Na2O in Pn-3m, No. 224
functional: HSEsol
theoretical band gap E_g: 1.81 eV

ordered WGe0.5Si1.5 in P2/m, No. 10, +1.12% shear strain between [001] and [010]
functional: PET-OMat-S (machine-learned potential)
ΔE vs. the undeformed cell: 0.622 meV per atom
shear stress τ: 1.265 GPa

Ge2ZrO6 in Immm, No. 71
functional: DFT (r2SCAN)
volume: 10.0 Å³ per atom

gamma-MoC, at 12 GPa
functional: DFT-LDA
density of states within about 0.2 eV of the Fermi energy: 0.202 states/eV per atom
average v_F: 5.937 10⁵ m/s

Sr2TiSnO6 in I4/m, -4.5% biaxial strain in the (100) plane, other dimensions held
functional: optB88-vdW
remark: doubtful
orientationally averaged effective hole mass (harmonic average): 1.717 m_e

SnMgO2 in P4/nmm, No. 129
functional: DFT-LDA
theoretical band gap E_g: 1.37 eV

chalcopyrite CdSiAs2, +1.5% biaxial strain in the (001) plane
functional: DFT (PBE)
theoretical band gap E_g: 0.25 eV
measured: CdSiAs2 (chalcopyrite, I-42d): band gap = 1.52 eV (300 K, direct, undoped)

CoNi4Si10 in Immm, +2.4% biaxial strain in the (001) plane
functional: DFT (PBEsol)
theoretical band gap E_g: 0.00 eV

ordered CdS0.5Te0.5 in P-4m2, No. 115
functional: DFT (PBEsol)
Voigt–Reuss–Hill shear modulus: 15.34 GPa
Young's modulus (Voigt–Reuss–Hill average): 41.80 GPa
elastic constant C11: 78.37 GPa
elastic constant C12: 30.75 GPa
elastic constant C13: 44.15 GPa

β-tin Si in I41/amd, No. 141, +3% uniaxial strain along [110]
functional: GFN1-xTB (tight binding)
density of states within about 0.2 eV of the Fermi energy: 0.542 states/eV per atom
average v_F: 8.116 10⁵ m/s
ΔE vs. the undeformed cell: 9.058 meV per atom
tension-positive uniaxial stress: 5.714 GPa

YCr5Fe7 in Imm2, No. 44
functional: DFT (PBEsol)
longest Cr bond length in the first coordination shell: 2.611 Å

WMo2Re2S10, isolated sheet, +1.2% biaxial strain in its plane
functional: AM05
electron affinity: 4.31 eV